Compound  Symmetry  Case  Functional  Remark  Work function [eV]
ZnNiHfMg(110) slab  F4̄3m  4.4 Å thin film  DFT-HSE06  -  4.06
InTi₄GeC₂(112̄0) slab  P6̄m2  6.2 Å thin film  DFT-r2SCAN  -  3.38
GeTe (germanium telluride)  -  Br_{Te} defect (2-fold site) in a sheet, site fraction 1/16  rev-vdW-DF2  doubtful  4.37
HfZr2Ti2N5  Immm  (001) surface, 15.6 Å film  DFT-r2SCAN  -  3.27